First-principles data

| crystal | case | theory | remark | result |
|---|---|---|---|---|
| elementary step Ti(CH3)Cl3* + SiCl3* → Ti(CH3)Cl2* + SiCl4* on Si-terminated C54-TiSi2(111) | - | optB88-vdW//rev-vdW-DF2 | the same calculation in rev-vdW-DF2 missed its lab check; only an estimate, as no saddle converged | energy barrier measured from the isolated adsorbed reactants 1.33 eV |
| a single Mo adatom on Cu(100) with In in a quarter of its top layer | - | r²SCAN+rVV10 | functionals disagree on its spin; the added element's arrangement is assumed | shortest distance to an Cu atom at the transition state of the lowest-barrier hop 2.46 Å; elevation above the unadsorbed surface's outermost atom at the activated state of the easiest hop 1.65 Å; Bader charge at the saddle point for the most favorable hop 0.31 e; abs(ms) of the adatom from Hirshfeld partitioning, saddle point of the lowest-barrier hop 4.23 μB |
| gas-phase reaction Cr(CO)5(PMe3) → Cr(CO)4(PMe3) + CO | - | CCSD(T)//PBE0-D3(BJ) | the program warned about an electronic state | bond dissociation enthalpy, ΔH_298 182.4 kJ/mol |
| ZrO2:Lu,Nb (12.5 and 12.5 cat%, respectively) in the monoclinic P21/c phase | stress-free, one quasi-random Zr24Lu4Nb4O64 cell | HSE06 | not checked against measurements | ⟨ε∞⟩ 4.57 |